Calculated properties

* Cl-covered Si(001)-2×1, reaction PH3(g) + Cl* → PH2* + HCl(g) (exchange with a surface group; the two bonds swap partners) at a surface Ge atom next to Si, 2.36 nm² cell: HSE06-D3(BJ)//r²SCAN+rVV10 (remark: not checked against measurements) barrier height referenced to the adsorbed state 0.62 eV, transition-state energy relative to the separated reactants 0.44 eV, reverse activation energy from an intermediate 0.37 eV
* organosilicate glass (SiCOH) with CH2 as a quarter of its bridges (modelled as Si32C16O48H32), reaction Si-O + NH3 → Si-NH2 + H-O of one molecule with one Si-O bond, at one 1.62 Å bond picked as typical, with the attacked Si bonded to 4 O, and the leaving O to 2 Si at an angle of 144° to the bond, with the molecule beside it, before it reacts: r²SCAN+rVV10 (remark: the glass is a bond-switching model) Si···O separation of the attacked centre and the leaving atom 1.63 Å, distance between the attacked Si and the N of the molecule 2.74 Å, separation between the incoming molecule's N and the transferred H 1.02 Å, distance between the leaving-group oxygen and the transferring hydrogen 2.78 Å
* bare copper(111), tricarbonyl(trimethylenemethane)ruthenium adsorbed on a full inhibitor layer of iodoethane (bound by EtI → C2H5* + I*; 2.7 per nm²), less one molecule per cell,, simulation cell cross-section 1.48 nm²: r²SCAN+rVV10 (remark: not checked against measurements) adsorption energy of the intact molecule, negative when bound -0.78 eV
* bare tungsten(110), reaction [S]* + Hf(OtBu)4 → OtBu* + [S]Hf(OtBu)3* (Hf(OtBu)4 = tetrakis(tert-butoxo)hafnium) at a full inhibitor layer of butanethiol (bound by BuSH → C4H9* + S* + ½ H2; 2.7 per nm²), less one molecule per cell,, simulation cell cross-section 1.48 nm²: r²SCAN+rVV10 (remark: not checked against measurements; the separated products may be too high) reaction energy from the separated reactants to the separated products 3.44 eV
* amorphous In-Ga-Zn oxide (In:Ga:Zn = 1:3:2), O atom (bonded to 1 Ga and 3 Zn; 2.90 Å from the defect) at interstitial H (charge +1; as a hydroxyl; nearest metals Zn at 2.4 Å, In at 2.4 Å, Zn at 2.5 Å, Zn at 2.7 Å and Zn at 2.7 Å): HSE06 on r²SCAN geometries (remark: such values missed their lab check; a learned potential made the glass) ¹⁷O NMR quadrupolar coupling parameter C_Q -3.19 MHz
* amorphous SiO2 with 4.1 OH per nm², reaction Ru(chd)(CO)3 → Ru(chd)(CO)2* + CO (Ru(chd)(CO)3 = tricarbonyl(1,3-cyclohexadiene)ruthenium) at a full inhibitor layer of butylphosphonic acid (bound by BuPO3H2 + OH* → PC4H10O3* + H2O; 3.4 per nm²), less one molecule per cell,, 1.45 nm² cell: optB88-vdW//r²SCAN+rVV10 (remark: not checked against measurements; one patch of a glass that a learned potential made; the slab has a lower form) reaction energy from the separated reactants to the adsorbed products 0.64 eV, reaction energy from the separated reactants to the separated products 0.85 eV
* a regular Si-Si bond near the interface of Si4O5N2 on Si(001), 1.0 Å into the Si from interface 1, total charge 0, reaction: among the atoms of Si-Si + HCl, a step that breaks Si-Si and Cl-H and forms Si-H, Si-Cl and Si-H: RPBE (remark: one path at one site in one model; a more direct path may be much lower; not checked against measurements) E_a (forward) 1.38 eV, barrier height for the reverse reaction 0.77 eV
* gas-phase ion-pair formation e⁻ + AlH(nPr) → AlH⁻ + nPr⁺ (rearranged) + e⁻: r²SCAN-D4//ωB97X-D3(BJ) (remark: not checked against measurements) thermochemical onset at 0 K 8.69 eV
* monoclinic (P21/c) ZrO2 with Sr on 6.25% of the cation sites and compensating vacancies on 3.12% of the O sites, clamped to the polar phase's (001) plane at +2% biaxial strain, in its own lowest orientation, one quasi-random Zr30Sr2O62 cell: r²SCAN+rVV10 (remark: the monoclinic phase is strongly distorted) density 5.676 g/cm³, effective phonon frequency of the polar modes 326 1/cm
* gaseous ScH(vinyl)2, name: hydridodivinylscandium: binary-encounter-Bethe (BEB) theory on Hartree-Fock orbitals with an ωB97M-V threshold (remark: not checked against measurements; Hartree-Fock's electronic state may differ from DFT's) maximum total EI cross section 13.8 Å², electron impact energy at maximum σ_ion 69 eV
* isolated slab with 5 metal-atom layers built from bulk antipolar Pbca Hf0.5Zr0.5O2 in the (001) orientation, bare slab with cations ordered in alternating Hf and Zr planes, Miller indices for a 10.0 × 5.2 × 5.1 Å cell: r²SCAN+rVV10 (remark: not checked against measurements) surface energy (mean of both faces) 2.13 J/m2, total energy relative to the bulk m-phase (P21/c) 721.0 meV per cation, parent-crystal ΔE vs. bulk monoclinic (P21/c) 22.0 meV per cation, magnitude of the vacuum potential step across the slab 0.00 eV
* α-trisilicon tetranitride in P31c, No. 159, O_i center: r²SCAN with HSE06 band edges (remark: a lower state may be missing) zero-phonon line for electron capture in charge state 0 3.43 eV, Franck-Condon shift d_FC for capture of an electron by a center of charge 0 3.78 eV